Computed values

gadolinium ruthenium boride GdRu<sub>2</sub>B<sub>2</sub> in Fddd, No. 70, (001) facet, 7.3 Å thick layer by DFT (r2SCAN) -> total magnetic moment per atom 1.41 μB/atom
magnesium carbide Mg<sub>2</sub>C<sub>3</sub> in Pnnm, No. 58, (100) facet, 15.8 Å thick layer by PBEsol+D3(BJ) -> CBM depth below vacuum 3.43 eV
SrCaGeO<sub>4</sub> in Cmcm, No. 63 by DFT (r2SCAN) (remark: doubtful) -> reciprocal of the direction-averaged inverse hole effective mass 1.337 m₀
Cs3MnO3 in P1, Rb substituting for Cs (5-fold site), 1 in 12 by hybrid DFT (HSE06) -> calculated largest energy gap near the Fermi level 3.012 eV, calculated E<sub>gap</sub> (HOMO-LUMO) 3.012 eV, total spin magnetic moment of the cell 0.000 μB, highest spin moment of any atom 3.296 μB